{"formula": "gas-phase reaction W(NEtMe)6 → WH(NEtMe)5 + MeN=CHMe", "xc": "ωB97M(2)//PBE0-D3(BJ)", "remark": "not checked against measurements", "298 K reaction enthalpy [kJ mol⁻¹]": 128.8}
{"formula": "the gas-phase reaction Al(CH3CH(CH2)CH3)F2 → AlHF2 + CH3C(CH2)CH3", "xc": "RPBE//PBE0-D3(BJ)", "remark": "not checked against measurements", "ΔHr(T = 298 K) [kJ mol⁻¹]": 78.1}
{"formula": "gas-phase reaction Sc(acac)3 → Sc(acac)2 + acac", "case": "acac: acetylacetonate", "xc": "r2SCAN+rVV10//PBE0-D3(BJ)", "remark": "not checked against measurements", "ΔHr(T = 298 K) [kJ mol⁻¹]": 425.8}
{"formula": "gas-phase reaction Si(OCH3)3(CH2CH2CH3) + HOSiH2OSiH2OH → Si(OCH3)2(CH2CH2CH3)(OSiH2OSiH2OH) + CH3OH", "case": "second reactant: a molecular model of a pair of neighbouring silanols; surface modeled: silica", "xc": "r2SCAN-D4//ωB97X-D3(BJ)", "remark": "not checked against measurements", "ΔHr(T = 298 K) [kJ mol⁻¹]": -44.8}
{"formula": "gas-phase oxidative addition RhCp(CO) + CH3OH → RhH(CH3O)Cp(CO)", "xc": "ωB97M-V//ωB97X-D3(BJ)", "remark": "this method missed its lab check on transition metals' reaction enthalpies", "ΔHr(T = 298 K) [kJ mol⁻¹]": -45.6, "reaction free energy ΔG at 100 °C and 1 bar [kJ mol⁻¹]": 18.3, "reaction free energy ΔG at 200 °C and 1 bar [kJ mol⁻¹]": 36.0, "reaction free energy ΔG at 300 °C and 1 bar [kJ mol⁻¹]": 53.5, "reaction free energy ΔG at 400 °C and 1 bar [kJ mol⁻¹]": 71.0}
{"formula": "the gas-phase reaction Sb(NEtMe)3 → SbH(NEtMe)2 + MeN=CHMe", "xc": "ωB97M(2)//PBE0-D3(BJ)", "remark": "not checked against measurements", "298 K reaction enthalpy [kJ mol⁻¹]": 91.1}
{"formula": "metathesis reaction AlH(CH3)2 + BH3 → AlH2(CH3) + BH2CH3 in the gas phase", "xc": "PBE0-D3(BJ)//ωB97X-D3(BJ)", "remark": "not checked against measurements", "ΔHr(T = 298 K) [kJ mol⁻¹]": -14.4}
{"formula": "gas-phase reaction Si(nPr)Cl3 → SiHCl3 + propene", "xc": "r2SCAN-D4//PBE0-D3(BJ)", "remark": "not checked against measurements", "298 K reaction enthalpy [kJ mol⁻¹]": 140.1}
{"formula": "homogeneous gas-phase CuCl + SiCl3 reaction producing a free copper atom plus SiCl4", "xc": "PW6B95-D3(BJ)//ωB97X-D3(BJ)", "remark": "the same calculation in ωB97M-V missed its lab check on transition metals' reaction enthalpies", "ΔHr(T = 298 K) [kJ mol⁻¹]": -94.6}
{"formula": "gas-phase reaction HCl + cyclo[CH2SiH2CH2SiH2] → CH3SiH2CH2SiH2Cl", "case": "second reactant: a molecular model of a carbosilane ring of two Si; surface modeled: a low-k organosilicate", "xc": "PW6B95-D3(BJ)//ωB97X-D3(BJ)", "remark": "not checked against measurements", "ΔHr(T = 298 K) [kJ mol⁻¹]": -172.0}
{"formula": "the gas-phase oxidative addition Mo(CO)5 + H2O → MoH(OH)(CO)5", "xc": "CCSD(T)//ωB97X-D3(BJ)", "remark": "the same calculation in ωB97M-V missed its lab check on transition metals' reaction enthalpies", "ΔHr(T = 298 K) [kJ mol⁻¹]": 19.3}
{"formula": "gas-phase reaction Si(CH3)3(OC(CH3)(CHC(CH3)(O))) → Si(CH2)(CH3)(OC(CH3)(CHC(CH3)(O))) + CH4", "xc": "PBE0-D3(BJ)", "remark": "not checked against measurements", "ΔHr(T = 298 K) [kJ mol⁻¹]": 132.2, "reaction entropy at 298 K and 1 bar [J/(mol K)]": 126}
{"formula": "gas-phase ligand exchange Mo(CH2CHCH2)Cp(CO)2 + AlCl3 → Mo(CH2CHCH2)Cl(CO)2 + AlCpCl2", "xc": "r2SCAN-D4//ωB97X-D3(BJ)", "remark": "not checked against measurements", "ΔHr(T = 298 K) [kJ mol⁻¹]": 152.3}
{"formula": "gas-phase reaction CoCl2(tmeda) + NH3 → CoCl(NH2)(tmeda) + HCl", "case": "tmeda: tetramethylethylenediamine", "xc": "r2SCAN-D4//PBE0-D3(BJ)", "remark": "not checked against measurements", "298 K reaction enthalpy [kJ mol⁻¹]": 130.5}
{"formula": "gas-phase reaction Ru(EtCp)(dmpd) + H2 → Ru(dmpd)H + EtCpH", "case": "dmpd: 2,4-dimethylpentadienyl", "xc": "ωB97M(2)//PBE0-D3(BJ)", "remark": "not checked against measurements; far from the other functionals", "298 K reaction enthalpy [kJ mol⁻¹]": 335.3}
{"formula": "gas-phase reaction Ru(EtCp)2 → Ru(cyclo[C(CH2)CHCHCHCH])(EtCp) + CH3", "xc": "CCSD(T)//PBE0-D3(BJ)", "remark": "not checked against measurements", "ΔHr(T = 298 K) [kJ mol⁻¹]": 337.5}
{"formula": "bimolecular gas-phase insertion step SiH2 + MoOCl3 → MoO(SiH2Cl)Cl2", "xc": "CCSD(T)//ωB97X-D3(BJ)", "remark": "the same calculation in ωB97M-V missed its lab check on transition metals' reaction enthalpies", "ΔHr(T = 298 K) [kJ mol⁻¹]": -257.0}
{"formula": "gas-phase reaction GeH3(vinyl) → GeH4 + C2H2", "xc": "PBE0-D3(BJ)", "remark": "not checked against measurements", "298 K reaction enthalpy [kJ mol⁻¹]": 178.0, "reaction entropy at 298 K and 1 bar [J/(mol K)]": 118}
{"formula": "gas-phase reaction Al(N(CH3)2)2(EtCp) → Al(N(CH3)2)(EtCp) + N(CH3)2", "xc": "r2SCAN-D4//PBE0-D3(BJ)", "remark": "not checked against measurements", "ΔHr(T = 298 K) [kJ mol⁻¹]": 323.7}
{"formula": "the gas-phase reaction ZnMe2 + HF → ZnMeF + CH4", "xc": "ωB97M(2)//PBE0-D3(BJ)", "remark": "not checked against measurements", "298 K reaction enthalpy [kJ mol⁻¹]": -102.4}
{"formula": "the gas-phase ligand exchange MoCp(CO)2(NO) + AlH3 → MoH(CO)2(NO) + AlH2Cp", "xc": "ωB97M-V//ωB97X-D3(BJ)", "remark": "not checked against measurements", "ΔHr(T = 298 K) [kJ mol⁻¹]": 225.3, "reaction free energy ΔG at 100 °C and 1 bar [kJ mol⁻¹]": 207.0, "reaction free energy ΔG at 200 °C and 1 bar [kJ mol⁻¹]": 201.4, "reaction free energy ΔG at 300 °C and 1 bar [kJ mol⁻¹]": 195.7, "reaction free energy ΔG at 400 °C and 1 bar [kJ mol⁻¹]": 189.9}
{"formula": "the gas-phase oxidative addition Rh(CH2CHCH2)(CO)2 + H2 → RhH2(CH2CHCH2)(CO)2", "xc": "CCSD(T)//ωB97X-D3(BJ)", "remark": "the same calculation in ωB97M-V missed its lab check on transition metals' reaction enthalpies; a species has a lower, rearranged form", "ΔHr(T = 298 K) [kJ mol⁻¹]": 30.4}
{"formula": "gas-phase reaction WOCl4 + CH3OH → WO(CH3O)Cl3 + HCl", "xc": "PBE0-D3(BJ)//ωB97X-D3(BJ)", "remark": "the same calculation in ωB97M-V missed its lab check on transition metals' reaction enthalpies", "ΔHr(T = 298 K) [kJ mol⁻¹]": -30.1}
{"formula": "the gas-phase reaction Si2Cl6 → SiCl4 + SiCl2", "xc": "PBE0-D3(BJ)", "remark": "not checked against measurements", "ΔHr(T = 298 K) [kJ mol⁻¹]": 157.2, "reaction entropy at 298 K and 1 bar [J/(mol K)]": 168}
{"formula": "metathesis reaction AlF3 + AlI3 → AlF2I + AlFI2 in the gas phase", "xc": "CCSD(T)//ωB97X-D3(BJ)", "remark": "not checked against measurements", "ΔHr(T = 298 K) [kJ mol⁻¹]": 5.3}
{"formula": "gas-phase reaction CH3CH(CH3)CH(CH3)CH3 → CH3C(CH3)C(CH3)CH3 + H2", "xc": "rev-vdW-DF2//PBE0-D3(BJ)", "remark": "not checked against measurements", "ΔHr(T = 298 K) [kJ mol⁻¹]": 97.4}
{"formula": "gas-phase reaction AlMe2(NHiPr) → AlHMe2 + HN=CMe2", "xc": "ωB97M(2)//PBE0-D3(BJ)", "remark": "not checked against measurements", "298 K reaction enthalpy [kJ mol⁻¹]": 175.6}
{"formula": "gas-phase reaction ZnCl(NEtMe) → ZnHCl + MeN=CHMe", "xc": "r2SCAN-D4//PBE0-D3(BJ)", "remark": "not checked against measurements", "298 K reaction enthalpy [kJ mol⁻¹]": 76.8}
{"formula": "gas-phase reaction cyclo[C(CHCH2)CHCHCHCHCH] → cyclo[C(CCH2)CHCHCHCHCH] + H", "xc": "ωB97M-V//PBE0-D3(BJ)", "ΔHr(T = 298 K) [kJ mol⁻¹]": 426.3}
{"formula": "gas-phase reaction Al(CH2CHCH2)(C2H5)2 → Al(CH2CHCH2)(C2H5) + C2H5", "xc": "CCSD(T)//PBE0-D3(BJ)", "remark": "not checked against measurements", "ΔHr(T = 298 K) [kJ mol⁻¹]": 307.6}
{"formula": "the gas-phase protolysis MoO2Cl2 + HCOOH → MoO2(HCOO)Cl + HCl", "xc": "ωB97M-V//ωB97X-D3(BJ)", "remark": "this method missed its lab check on transition metals' reaction enthalpies", "ΔHr(T = 298 K) [kJ mol⁻¹]": 18.5, "reaction free energy ΔG at 100 °C and 1 bar [kJ mol⁻¹]": 28.0, "reaction free energy ΔG at 200 °C and 1 bar [kJ mol⁻¹]": 30.6, "reaction free energy ΔG at 300 °C and 1 bar [kJ mol⁻¹]": 33.1, "reaction free energy ΔG at 400 °C and 1 bar [kJ mol⁻¹]": 35.5}
{"formula": "gas-phase reaction Te(OEt)2 + H2O → Te(OH)(OEt) + EtOH", "xc": "CCSD(T)//PBE0-D3(BJ)", "remark": "not checked against measurements", "298 K reaction enthalpy [kJ mol⁻¹]": 15.8}